First-principles data

At the r2SCAN level, Ba5 Sr1 Zn6 (Cmmm, #65) shows a reflectivity (450 nm) of 67 %, a reflectivity (550 nm) of 60 %, a reflectivity (633 nm) of 54 % and a reflectivity (650 nm) of 53 %.

According to r2SCAN, Ir2 Ni1 Ti1 (P4/mmm, #123) has a reflectivity (450 nm) of 68 %, a reflectivity (550 nm) of 64 %, a reflectivity (633 nm) of 61 % and a reflectivity (650 nm) of 62 %.

According to r2SCAN, Ga1 Nb1 Ru1 (P63/mmc, #194) has a reflectivity (450 nm) of 65 %, a reflectivity (550 nm) of 61 %, a reflectivity (633 nm) of 59 % and a reflectivity (650 nm) of 60 %.

According to r2SCAN, Ga2 Nb2 Ta1 (P4/mbm, #127) has a reflectivity (450 nm) of 46 %, a reflectivity (550 nm) of 48 %, a reflectivity (633 nm) of 50 % and a reflectivity (650 nm) of 51 %.

According to r²SCAN+rVV10, Bi2 La1 Pt1 (P4/nmm, #129) has a reflectivity (450 nm) of 45 %, a reflectivity (550 nm) of 53 %, a reflectivity (633 nm) of 56 % and a reflectivity (650 nm) of 56 %.

According to r2SCAN, Ba6 Cd2 In1 (Fmmm, #69) has a reflectivity (450 nm) of 43 %, a reflectivity (550 nm) of 53 %, a reflectivity (633 nm) of 61 % and a reflectivity (650 nm) of 60 %.

At the r2SCAN level, Ge2 Sc2 Zn1 (P4/mbm, #127) shows a reflectivity (450 nm) of 52 %, a reflectivity (550 nm) of 48 %, a reflectivity (633 nm) of 47 % and a reflectivity (650 nm) of 47 %.

According to r2SCAN, HfRhCuSn (F-43m) has a reflectivity (450 nm) of 41 %, a reflectivity (550 nm) of 47 %, a reflectivity (633 nm) of 46 % and a reflectivity (650 nm) of 49 %.